optB88-vdW//rev-vdW-DF2 predicts that the reaction NbCp(CO)2* → Nb(CO)2* + (Cp)* on Si-terminated NbSi2(10-12) (remark: this method puts whole depositions too far uphill) has a ΔE_rxn (species adsorbed separately) of 1.10 eV.

optB88-vdW//rev-vdW-DF2 predicts that the reaction Hdmpd* → dmpd* + H* on Ru(10-15) (Hdmpd: 2,4-dimethyl-1,3-pentadiene, dmpd: 2,4-dimethylpentadienyl) (remark: not checked against measurements) has a ΔE_rxn (species adsorbed separately) of -0.56 eV.

rev-vdW-DF2 predicts that the dissociation of adsorbed CH3CN into adsorbed CH2CN and H on Co(0001) (remark: not checked against measurements) has a ΔE_rxn (species adsorbed separately) of 0.39 eV.

r2SCAN+rVV10 predicts that the reaction O-H* + O-Co(C5H5)* → (O)2Co* + CpH (later ligand exchange; following O-H* + CoCp2 → O-Co(C5H5)* + CpH; the grafted Co is bonded to one O and one OH of the surface) on amorphous SiO2 with 4.1 OH/nm² (surface cell area 1.45 nm²) (remark: not checked against measurements; one patch of a glass that a learned potential made) has a reaction energy with products at infinite separation of 1.83 eV, a ΔE_r to the adsorbed product state, prior to desorption of 0.50 eV and an energy needed to release the adsorbed product into the gas phase of 1.33 eV.